Simulation summary

| Formula | Space group | Functional | Result |
|---|---|---|---|
| C₈H₁₄N₄OS | No. 2 | r2SCAN+rVV10 | density-of-states mass of conduction electrons 8.1 m0; N_c at 300 K 5.7e+20 cm⁻³; spacing of the two lowest CBs 0.06 eV; hole effective mass 11 m0; density-of-states mass m_d* for holes 13 m0; effective valence band density of states (300 K) 1.1e+21 cm⁻³ |
| UK₂O₂Se₂ | No. 12 | r2SCAN shifted to the HSE06 gap | calculated absorption onset relative to the band gap 0.08 eV; direct absorption onset at α = 10 μm⁻¹ 2.40 eV; coefficient of direct absorption for 589 nm light 0.00 per μm; theoretical maximum power conversion efficiency of a 0.5 μm thick solar cell from direct absorption 15.4 % |
| GaZn₂Rh₄Hf | No. 123 | r2SCAN meta-GGA | elastic tensor component C11 321 GPa; elastic tensor component C12 122 GPa; elastic tensor component C13 163 GPa; elastic tensor component C33 295 GPa; elastic tensor component C44 102 GPa; elastic tensor component C66 86.0 GPa |
| AlRuU | No. 189 | r2SCAN meta-GGA | partial DOS of U 6d states at E_F per eV and U atom 0.63; partial DOS of U 5f states at E_F per eV and U atom 1.46; partial DOS of Ru 4d states at E_F per eV and Ru atom 0.47; partial DOS of Al 3p states at E_F per eV and Al atom 0.33 |